Simulation summary

According to DD-r2SCAN, a complex of a silicon vacancy and germanium on the silicon site in 4H-silicon carbide (P63mc, no. 186) (on the hexagonal site of Si and the hexagonal site of Si, net spin 2 μB at charge 0 and 3 μB at charge -1, in a metastable form at charge 0) (remark: the same atoms are lower as another defect; may be a broken-symmetry spin state; the pair isn't bound at some charges; such barriers missed their lab check, and real ones can be far lower) has a classical hole capture barrier at charge -1 from the configuration coordinate diagram of 1.65 eV and a Marcus barrier for valence-band hole capture by the -1 charge state of 1.57 eV.
At the r2SCAN + T-matrix and Boltzmann transport level, sulfur on the nitrogen site in beta-silicon nitride (2c (on the threefold axis) N site, charge -1, no free-carrier scattering, 1e20 defects/cm³) (remark: this method missed its lab check on dopants that give free carriers; the defect's scattering is probably a little low; this method makes the pure crystal's conductivity far too high) shows a mode-averaged phonon-defect scattering rate at 2 THz with only the interatomic force constants (IFCs) perturbed of 0.52 ns⁻¹, a mode-averaged phonon-defect scattering rate at 3 THz with only the interatomic force constants (IFCs) perturbed of 7.6 ns⁻¹, a mode-averaged phonon-defect scattering rate at 4 THz with only the interatomic force constants (IFCs) perturbed of 9.5 ns⁻¹, a mode-averaged phonon-defect scattering rate at 6 THz with only the interatomic force constants (IFCs) perturbed of 140 ns⁻¹, a mode-averaged phonon-defect scattering rate at 8 THz with only the interatomic force constants (IFCs) perturbed of 140 ns⁻¹ and a mode-averaged phonon-defect scattering rate at 12 THz with only the interatomic force constants (IFCs) perturbed of 130 ns⁻¹.